| compound | space group | functional | remark | energy relative to the pyrite phase [meV/atom] |
|---|---|---|---|---|
| rhodium diselenide (RhSe2) | P-3m1, trigonal | LDA | doubtful: it includes the strain energy of another functional's geometry | 61.90 |
| palladium ditelluride (PdTe2) | P6_3/mmc, hexagonal | PET-MAD-S 1.6 (machine-learned potential) | doubtful: it includes the strain energy of another functional's geometry | 126.9 |
| zinc diselenide (ZnSe2) | P6_3/mmc, hexagonal | r2SCAN+rVV10 | doubtful: it includes the strain energy of another functional's geometry | 375.0 |
| MnS2 | R-3m | PET-OMat-S (machine-learned potential) | doubtful: it includes the strain energy of another functional's geometry | -70.28 |
| ruthenium diselenide (RuSe2) | P6_3/mmc, hexagonal | PET-OMAD-S (machine-learned potential) | doubtful: it includes the strain energy of another functional's geometry | 336.6 |
| palladium diselenide (PdSe2) | Pbca, orthorhombic | PET-MAD-S 1.6 (machine-learned potential) | doubtful: it includes the strain energy of another functional's geometry | -0.010 |